DFT results

substrate-free HfO<sub>2</sub> film with a thickness of 4 cation layers, cut parallel to the (001) plane of the polar Pca21 crystal, polar axis c, with 2 H2O taken up on each face per 26 Å² cell / r2SCAN+rVV10 (remark: not checked against measurements; it may have no barrier to the lower form; sensitive to the arrangement of H; only metastable) / electron potential energy in vacuum outside the positive polar surface minus that outside the negative one -0.72 eV
bcc molybdenum, aluminum on a lattice site complexed with a monovacancy, in the lowest form on its migration path / r2SCAN meta-GGA (remark: a rival form or path lies close; the same calculation in PBEsol missed its lab check) / lowest principal value of the force dipole tensor (positive when it dilates the crystal) -12.2 eV / second-largest principal component of the elastic dipole tensor (positive if the defect expands the lattice) -10.7 eV / highest principal component of the elastic dipole tensor, P<sub>max</sub> (positive for expansion of the host) -10.7 eV
β-gallium oxide [C2/m], gold at the gallium position, octahedral Ga site, charge +2, no free-carrier scattering, 1e20 defects/cm³ / PBEsol (partly with r2SCAN force constants) + T-matrix and Boltzmann transport (remark: the same calculation in r2SCAN missed its lab check on dopants that give free carriers; the defect's scattering is probably a little low; the longest shear waves are probably too slow) / mean defect-induced phonon scattering rate at 1 THz 0.71 ns⁻¹
one Ru atom on defect-free freestanding single-layer 1T-HfS<sub>2</sub>, where it lands / r2SCAN+rVV10 (remark: this method missed its lab check) / perpendicular distance from the mid-plane of the sheet 2.09 Å
hydroxylated monoclinic ZrO2(-111), with 4.5 bridging OH per nm², MoO2Cl2 adsorbed on a full inhibitor layer of aniline (bound by aniline + OH* → C6H6N* + H2O; 2.3 per nm²), less one molecule per cell,, 1.33 nm² cell / HSE06-D3(BJ)//r2SCAN+rVV10 (remark: not checked against measurements; includes a rearrangement of the surface) / molecular adsorption energy (negative if bound) -2.31 eV
reaction [Co(H<sub>2</sub>O)<sub>6</sub>]³⁺ + C<sub>2</sub>H<sub>8</sub>N<sub>2</sub> ⇌ [Co(C<sub>2</sub>H<sub>8</sub>N<sub>2</sub>)(H<sub>2</sub>O)<sub>4</sub>]³⁺ + 2 H<sub>2</sub>O in aqueous solution, ligand, in any protonation state: ethylenediamine / r2SCAN-D4/SMD//B3LYP-D4 with no outer waters (remark: the same calculation in ωB97M-V/SMD missed its lab check; the method's mean absolute error on like measurements is 8.8 log units) / lg K for complex formation at 25 °C 29.3
a 5-layer stack of MoS2 in AbA BcB AbA BaB CbC stacking, sites lettered from the bottom, anions in capitals / r2SCAN+rVV10 (remark: not checked against measurements) / V_5 − V_4 (mean electrostatic potential at each layer's atoms, layers numbered from the bottom) 47.3 mV / areal density of electrons transferred upward from layer 4 to layer 5 -1.69 ×10¹² cm⁻²
amorphous InGaZnO4 (cooled at 3 K/ps), O atom (bonded to 1 In and 2 Ga; 3.86 Å from the defect) at an O vacancy (charge +2; the missing O was bonded to 1 In, 1 Ga and 1 Zn; nearest metals Zn at 2.3 Å, Zn at 2.8 Å, Ga at 3.0 Å, Ga at 3.0 Å and In at 3.2 Å) / HSE06 on r2SCAN geometries (remark: such values missed their lab check; a learned potential made the glass) / ¹⁷O QCC (C_Q) 4.16 MHz